Computed values

L11 NiCu (R-3m) was studied in DFT (PBE) (remark: doubtful), where its net magnetization equals 0.10 μ_B/atom.

Mn1 Rb1 Sb1 (P4/nmm) (biaxially strained by +3% in the (001) plane) was studied in TASK, where its net magnetization equals 0.00 μ_B/atom.

Co3IrCr3C7 (Cmcm) was studied in DFT (PBE), where its net magnetization equals 0.33 μ_B/atom.

Within r2SCAN meta-GGA, Li1 Mn1 O4 Rh1 (Imma) (+1% [100] uniaxial strain) is found to have a net magnetization of 0.43 μ_B/atom.

rhombohedral double perovskite Ba2LaIrO6 was studied in DFT (PBEsol), where its net magnetization equals 0.20 μ_B/atom.

Within rev-vdW-DF2, Cr1 Pt1 Te4 (P2/m) is found to have a net magnetization of 0.45 μ_B/atom.

Ag1 Fe1 Li1 Ni3 O8 (R3m) was studied in PBE+U, where its net magnetization equals 0.43 μ_B/atom.

manganese metagermanate ilmenite (P = 5 GPa) was studied in DFT (PBEsol), where its net magnetization equals 0.00 μ_B/atom.

Within PW91, Cs4 F12 Pt1 Rh1 (P-3m1) is found to have a net magnetization of 0.06 μ_B/atom.

Within DFT (PBE), SRO (I4/mcm) (biaxially strained by +1.2% in the (001) plane) is found to have a net magnetization of 0.37 μ_B/atom. As measured, unstrained SrRuO3 (perovskite) has a saturation moment per atom of 0.32 μB (approximate, ground state).

Within DFT (PBE), Co1 Na2 O4 Sn1 (C2/m) (biaxially strained by -1% in the (001) plane) is found to have a net magnetization of 0.38 μ_B/atom.

Within DFT (PBE), Al2 O6 Ti1 Y1 (P4/mmm) is found to have a net magnetization of 0.10 μ_B/atom.

Within DFT (PBEsol), Ag1 Ce1 Sn1 (P6_3mc) is found to have a net magnetization of 0.33 μ_B/atom.

Within PW91, Al3 O6 Ti1 (R3) is found to have a net magnetization of 0.10 μ_B/atom.

Within DFT (PBE), Ni1 Pd1 (R-3m) (-0.5% [11-20] uniaxial strain) is found to have a net magnetization of 0.50 μ_B/atom.

Mn2 P2 S3 Se3 (R3) was studied in r²SCAN+rVV10, where its net magnetization equals 0.00 μ_B/atom.